compound & symmetry & system & functional & remark & result \\
\hline
Pd$_2$Al$_3$(01-12) slab & P-3m1, No. 164 & Ni2Al3-type structure, 16.9 Å relaxed slab in a 1×1 cell, cleaved where adjacent planes are 1.93 Å apart, Pd and Al exposed on both sides, for the Pd 0.23 Å below the outermost atomic position & DFT (r2SCAN) & the indices depend on the axes' setting, which may be turned 180° about c from the usual one & atomic displacement along the outward surface normal from the bulk-truncated position -0.06 Å; lateral displacement relative to the bulk-terminated position 0.04 Å; net Bader charge -2.06 e; d$_{min}$(Pd-Al) 2.469 Å \\
vanadium trialuminide (VAl$_3$) & I4/mmm, No. 139 & (100) surface, D022 structure, 16.8 Å slab, relaxed in the 1×1 cell, cut between atomic planes 1.87 Å apart, with V and Al outermost on both sides, for the outermost Al atom & DFT (r2SCAN) & r2SCAN probably overstates the clean faces' magnetism & atomic displacement along the outward surface normal from the bulk-truncated position 0.08 Å; lateral displacement relative to the bulk-terminated position 0.04 Å; net Bader charge -0.06 e; minimum Al-Al distance 2.686 Å; atomic moment μ$_{at}$ 0.04 μ_B \\